Computed values

Crystal  Symmetry  Theory  Result
ScIn(PO4)2  I-4m2  r²SCAN  electron density of states mass 0.56 m_e; effective density of conduction states at 300 K 1e+19 per cm³; distance to the next conduction band 0.48 eV; hole mass 2.7 m_e; hole density of states mass 3.8 m_e; effective density of valence states at 300 K 1.9e+20 per cm³
Ag(BF4)3  R3c  r²SCAN  electron density of states mass 9.4 m_e; effective density of conduction states at 300 K 7.2e+20 per cm³; distance to the next conduction band of its spin 0.00 eV; hole mass 35 m_e; hole density of states mass 19 m_e; effective density of valence states at 300 K 2e+21 per cm³
Sr4SnO6  R-3c  r²SCAN  electron density of states mass 0.37 m_e; effective density of conduction states at 300 K 5.6e+18 per cm³; distance to the next conduction band 0.93 eV; hole mass 7.0 m_e; hole density of states mass 16 m_e; effective density of valence states at 300 K 1.6e+21 per cm³
NaPbFeO4  Pmc2_1  r²SCAN+U  electron density of states mass 0.33 m_e; effective density of conduction states at 300 K 4.8e+18 per cm³; distance to the next conduction band of its spin 0.81 eV; hole mass 4.8 m_e; hole density of states mass 10 m_e; effective density of valence states at 300 K 8.2e+20 per cm³
BiMnSe2Br  Pnma  r²SCAN+rVV10  electron density of states mass 0.55 m_e; effective density of conduction states at 300 K 1e+19 per cm³; distance to the next conduction band of its spin 0.00 eV; hole mass 1.7 m_e; hole density of states mass 2.6 m_e; effective density of valence states at 300 K 1.1e+20 per cm³
LiCuMn2O6  Cm  r²SCAN+U  electron density of states mass 4.9 m_e; effective density of conduction states at 300 K 2.7e+20 per cm³; distance to the next conduction band of its spin 0.02 eV; hole mass 5.2 m_e; hole density of states mass 8.1 m_e; effective density of valence states at 300 K 5.8e+20 per cm³
HgHfCl6  R-3  r²SCAN+rVV10  electron density of states mass 1.7 m_e; effective density of conduction states at 300 K 5.7e+19 per cm³; distance to the next conduction band 1.77 eV; hole mass 2.6 m_e; hole density of states mass 7.1 m_e; effective density of valence states at 300 K 4.8e+20 per cm³
Ba4PbO5  I4  r²SCAN  electron density of states mass 1.3 m_e; effective density of conduction states at 300 K 3.7e+19 per cm³; distance to the next conduction band 0.37 eV; hole mass 2.1 m_e; hole density of states mass 8.3 m_e; effective density of valence states at 300 K 6e+20 per cm³
C18H11N3O2  P1  r²SCAN+rVV10  electron density of states mass 3.2 m_e; effective density of conduction states at 300 K 1.4e+20 per cm³; distance to the next conduction band 0.06 eV; hole mass 4.2 m_e; hole density of states mass 4.5 m_e; effective density of valence states at 300 K 2.4e+20 per cm³
Lu2Ti4O11  C2/c  r²SCAN  electron density of states mass 6.7 m_e; effective density of conduction states at 300 K 4.3e+20 per cm³; distance to the next conduction band 0.01 eV; hole mass 6.5 m_e; hole density of states mass 14 m_e; effective density of valence states at 300 K 1.3e+21 per cm³
Ra2PtPuO6  Fm-3m  r²SCAN  electron density of states mass 16 m_e; effective density of conduction states at 300 K 1.6e+21 per cm³; distance to the next conduction band of its spin 0.19 eV; hole mass 8.3 m_e; hole density of states mass 14 m_e; effective density of valence states at 300 K 1.3e+21 per cm³
SrPmAgTe3  P2_1/m  r²SCAN+rVV10  electron density of states mass 0.61 m_e; effective density of conduction states at 300 K 1.2e+19 per cm³; distance to the next conduction band 0.40 eV; hole mass 0.66 m_e; hole density of states mass 1.2 m_e; effective density of valence states at 300 K 3.4e+19 per cm³
Mo13O33  P1  r²SCAN+U  electron density of states mass 5.2 m_e; effective density of conduction states at 300 K 2.9e+20 per cm³; distance to the next conduction band of its spin 0.01 eV; distance to the conduction bottom of the other spin 0.05 eV; hole mass 6.1 m_e; hole density of states mass 3.0 m_e
Ba3YPtRuO9  C2/m  r²SCAN  electron density of states mass 4.2 m_e; effective density of conduction states at 300 K 2.2e+20 per cm³; distance to the next conduction band of its spin 0.24 eV; hole mass 9.0 m_e; hole density of states mass 7.2 m_e; effective density of valence states at 300 K 4.9e+20 per cm³
Na5CeSe4  Immm  r²SCAN+rVV10  electron density of states mass 19 m_e; effective density of conduction states at 300 K 2.1e+21 per cm³; distance to the next conduction band of its spin 0.00 eV; hole density of states mass 17 m_e; effective density of valence states at 300 K 1.8e+21 per cm³; distance to the next valence band of its spin 1.23 eV
SrCuTeF  P4/nmm  r²SCAN  electron density of states mass 0.43 m_e; effective density of conduction states at 300 K 7.2e+18 per cm³; distance to the next conduction band 0.35 eV; hole mass 0.75 m_e; hole density of states mass 3.6 m_e; effective density of valence states at 300 K 1.7e+20 per cm³